Calculations on the initial complex formed between SnCl2 and CH3SH in the gas phase before protolytic cleavage to Sn(CH3S)Cl and HCl (singlet state) with PW6B95-D3(BJ)//ωB97X-D3(BJ) (remark: not checked against measurements) yield an enthalpy relative to the separated reactants at 298 K of -64.3 kJ/mol. Calculations on the recoil ejection of SiCl from the surface of α-cristobalite SiO2(101) with a single-silanol density of 4.9 nm⁻², plus 0.6 HCl/nm² (recoil: 41.5 eV to whole SiCl, direction: outward normal, Si-O bonds to surface: 3, depth of group's Si below highest atom: 3.51 Å, cell: 1.63 nm², temperature: 0 K, one trajectory) with r2SCAN molecular dynamics yield a magnetic moment enclosed by the atom-centred spheres of the SiCl at a simulation time of 39.09 fs of 0.00 μB, a magnetic moment enclosed by the atom-centred spheres of the SiCl at a simulation time of 45.03 fs of 0.05 μB, a magnetic moment enclosed by the atom-centred spheres of the SiCl at a simulation time of 52.24 fs of 0.03 μB, a magnetic moment enclosed by the atom-centred spheres of the SiCl at a simulation time of 58.61 fs of 0.02 μB, a magnetic moment enclosed by the atom-centred spheres of the SiCl at a simulation time of 66.24 fs of 0.03 μB and a magnetic moment enclosed by the atom-centred spheres of the SiCl at a simulation time of 72.92 fs of 0.02 μB.